ZrCu5P (P4/mmm), on the lattice of ZrIr5P by DFT-PBEsol => density of states within about 0.2 eV of the Fermi energy 0.700 states/eV per atom
CdHgMgS₃ (No. 44) by r²SCAN+D3(BJ)-ATM => formation energy -0.94 eV atom⁻¹
Sn₅ZrN₈ (No. 166) by DFT-PBEsol => bulk modulus B0 180 GPa
Ge₅C (No. 187) by PET-OMAD-S (machine-learned potential) => V/N 18.9 Å^3/atom
MgCsAs (No. 129) by N12-SX => calculated Eg 1.84 eV
Ti3Zn2Ga (P4/mmm) by HSEsol (remark: without LO-TO splitting) => maximum zone-center phonon frequency (no LO-TO splitting) 260 cm⁻¹
CaSrF₄ (No. 123), 1/1 superlattice by DFT (r2SCAN) => calculated density 3.813 g/cm^3, mean NN distance 2.407 angstrom, lattice constant a 3.964 angstrom, c-axis lattice parameter 5.646 angstrom, mean bond length at the Ca site for 8-fold coordination 2.393 angstrom, mean bond length at the Sr site for 8-fold coordination 2.474 angstrom
Mg3HgSe4 (Cmmm) by hybrid DFT (HSE06) => calculated density 5.726 g/cm^3, mean NN distance 2.730 angstrom, lattice constant a 7.800 angstrom, lattice parameter b 11.17 angstrom, c-axis lattice parameter 3.922 angstrom, Hg-site bond length averaged over the 6 nearest neighbours 2.829 angstrom